V_O + 2H defect close to the orthorhombic Hf0.5Zr0.5O2(100)/amorphous SiO2 interface, 5.7 Å into the amorphous SiO2 from interface 1 by HSE06 (remark: one site in one model; includes a wider rearrangement of the stack; this method missed its lab check) => transition level above valence band of orthorhombic Hf0.5Zr0.5O2 (+2/0) 3.43 eV
interstitial H near the orthorhombic Hf0.5Zr0.5O2(100)/amorphous Al2O3 interface, 3.6 Å into the amorphous Al2O3 from interface 1, bonded to 1 O at charge +1, bonded to 2 Al at charge -1 by HISS (remark: one site in one model; includes a wider rearrangement of the stack; the same calculation in HSE06 missed its lab check) => transition level above valence band of orthorhombic Hf0.5Zr0.5O2 (+1/-1) 4.72 eV